Computed values

When wurtzite ZnO with Sc on 4.17% of the cation sites and compensating vacancies on 2.08% of the cation sites (stress-free, one quasi-random Zn45Sc2O48 cell) is calculated with LDA (remark: not checked against measurements; functionals disagree widely), the thickness-mode electromechanical coupling coefficient kt² is 32.5 %.
We ran LAK on r2SCAN geometries on an O atom (bonded to 1 In and 2 Zn; 3.33 Å from the defect) at an O vacancy (charge +2; the missing O was bonded to 1 In and 2 Ga; nearest metals Ga at 2.2 Å, In at 2.6 Å, Ga at 3.0 Å, Zn at 3.4 Å and In at 3.5 Å) in amorphous In-Ga-Zn oxide (In:Ga:Zn = 1:3:2) (remark: such values missed their lab check; a learned potential made the glass; includes a lasting rearrangement of the glass) and found that its C_Q(¹⁷O) is 5.33 MHz.
We ran HSE06 (relaxed in HSE06) + transition-state theory with r2SCAN prefactors on oxygen vacancy in amorphous indium–gallium oxide (In:Ga atomic ratio 2:1) (180-atom supercell, sample 2) (remark: a learned potential made the glass; not checked against measurements; the highest saddle's energy is only estimated) and found that its log10 of the defect diffusion coefficient in cm²/s for charge state +2 at 100 °C is -18.3, its log10 of the defect diffusion coefficient in cm²/s for charge state +2 at 200 °C is -14.6, its log10 of the defect diffusion coefficient in cm²/s for charge state +2 at 300 °C is -12.1 and its log10 of the defect diffusion coefficient in cm²/s for charge state +2 at 400 °C is -10.4.
When the Σ3 (55-4)/(-1-18)[1-10] asymmetric tilt grain boundary in bcc Nb is calculated with r²SCAN (remark: this method missed its lab check), the excess energy of the grain boundary per unit area is 0.588 J m⁻² and the interfacial excess volume per unit area is 0.07 Å.